DFT results

Calculations on L12 AgAu$_3$ with PW91 (remark: doubtful: it includes the strain energy of another functional's geometry) yield a mixing energy relative to Au and Ag in the Fm$\bar{3}$m structure of -46.69 meV atom⁻¹.